Simulation summary

Boltzmann equation in r2SCAN+U gives the magnesium molybdenum oxide MgMo2O4 (No. 227) (remark: without scattering by spins) a lattice thermal conductivity anisotropy κ_max/κ_min at room temperature (r2SCAN+U, BTE) of 1.00, a lattice thermal conductivity along the least conductive direction at room temperature (r2SCAN+U) of 30.8 W m-1 K-1 and an orientation-averaged phonon thermal conductivity at room temperature from r²SCAN+U Boltzmann transport calculations of 30.79 W m-1 K-1. Boltzmann equation in r2SCAN+U gives monoclinic WNiO4 (remark: without scattering by spins) a lattice thermal conductivity anisotropy κ_max/κ_min at room temperature (r2SCAN+U, BTE) of 1.80, a minimum over directions of the lattice thermal conductivity κl at room temperature from Boltzmann transport using r2SCAN with a Hubbard U correction of 6.89 W m-1 K-1, an orientation-averaged phonon thermal conductivity at room temperature from r²SCAN+U Boltzmann transport calculations of 9.23 W m-1 K-1 and an orientationally averaged lattice contribution to the thermal conductivity for a crystallite size of 20 nm at room temperature (DFT+U, r2SCAN functional) of 3.78 W m-1 K-1.